Calculated properties

trigonal In₄Al₂PBi₅ in P3m1 / r2SCAN / V/N: 34.2 Å^3/atom
NbAuAl2 in P4/mmm / MS0 / electronic density of states near the Fermi level (within about 0.2 eV): 0.351 states/eV per atom / mean magnitude of the group velocity on the Fermi surface: 4.910 10⁵ m/s
hexagonal NaCaP in P-62m / r2SCAN / average electron effective mass: 0.31 m_0
monoclinic LiTaNb₂O₈ in Cm / r2SCAN / highest Γ-point phonon frequency of the simulation cell: 970.2 cm⁻¹ / enthalpy of mixing ΔH_mix from the Cm end members LiNb₃O₈ and LiTa₃O₈: 8.018 meV per atom
HfCu2 in P6/mmm, +1.5% biaxial strain in the (0001) plane / r2SCAN+SOC (remark: doubtful) / E_strained − E_unstrained: 5.589 meV per atom
tetragonal Ba₂ScO₃F in P4/nmm / PBEsol / V/N: 16.3 Å^3/atom
hexagonal MnAuGa in P6₃/mmc / PBEsol (remark: without LO-TO splitting) / highest phonon wavenumber at q = 0 (without LO–TO splitting): 215 cm⁻¹
α-As2Te3 in C2/m, -2% biaxial strain in the (001) plane / rVV10 / softest optical mode frequency at q = 0 (negative if unstable): 37.00 cm⁻¹